{"formula": "Ca3Al2O6", "sg": "I4/mmm, #139", "xc": "DFT-r2SCAN", "lattice thermal conductivity in its best direction at 600 K by the Boltzmann equation in r2SCAN [W/(m K)]": 4.84}
{"formula": "BaLa2O4", "sg": "Fd-3m", "xc": "DFT-r2SCAN", "lattice thermal conductivity in its best direction at 600 K by the Boltzmann equation in r2SCAN [W/(m K)]": 3.50}